DFT results

Ti$_2$FeCoSb$_2$ (space group R3m)
functional: MS2
net magnetic moment: 0.17 μB/atom